Simulation summary

We ran RPBE on Ru impurity at the Sigma 3 (112) symmetric tilt boundary about [1-10] in bcc Mo (Γ = 1/0.73 atoms/nm²) (remark: the same calculation in r2SCAN missed its lab check) and found that its segregation energy from a substitutional site in bulk Mo (negative if bound) (most stable site) is -0.41 eV.